Simulation summary

With DFT-HSE06, we obtain for Zn-site Sb in BaZnP₂O₇ (space group P1̄, No. 2) (1/4 substitution) a ΔE_sub of 3.6 eV.
Calculations on Sn substituting for Ge in wurtzite-stannite Cu2HgGeS4 (space group Pmn21) (1 in 4) with PET-OMAD-S (machine-learned potential) yield a ΔE_sub of 0.1 eV.
Calculations on U-site Y in URuSi (space group Pnma, No. 62) (1/8 substitution) with DFT-PBEsol (remark: doubtful: the cells may be in different spin or electronic states, so their differences needn't come from the stated change) yield a ΔE_sub of -0.7 eV.
With DFT-PBEsol, we obtain for Mg substituting for Pb in rock-salt PbTe (space group Fm-3m) (1 in 16) a ΔE_sub of -0.7 eV.
Calculations on As substituting for S in BaCoSO (space group P21/m) (1 in 8) with DFT-HSE06 yield a ΔE_sub of 2.7 eV.
With SCAN, we obtain for Ge-site Ga in HfCoGe (space group P4/nmm, No. 129) (1/8 substitution) (remark: doubtful: it includes the strain energy of another functional's geometry) a ΔE_sub of 0.5 eV.
With DFT-HSE06, we obtain for Hg-site Bi (site 2 of 2) in Hg₂Zn₄S₃Se₃ (space group P3m1, No. 156) (1/8 substitution) a ΔE_sub of 1.8 eV.
With DFT-HSE06, we obtain for Te-site S (next to 1 Be) in BeCd₄Te₅ (space group Cm, No. 8) (1/15 substitution) (remark: doubtful: it includes the strain energy of another functional's geometry) a ΔE_sub of -0.4 eV.
With DFT-r2SCAN, we obtain for Te substituting for S in Cu2B2SSe3 (space group C2) (1 in 4) a ΔE_sub of 1.5 eV.
With DFT-r2SCAN, we obtain for Si substituting for P in a sheet of GeP (1 in 24) (remark: doubtful: a missing or small moment may come from starting with too little spin, or none) a ΔE_sub of 1.6 eV.
With BEEF-vdW, we obtain for In substituting for V in alpha-TeVO4 (space group P21/c) (1 in 8) (remark: doubtful: it includes the strain energy of another functional's geometry) a ΔE_sub of 2.7 eV.
With PET-MAD-S 1.6 (machine-learned potential), we obtain for Cd-site Au in cinnabar-type CdTe (space group P3₁21, No. 152) (1/12 substitution) a ΔE_sub of 1.2 eV.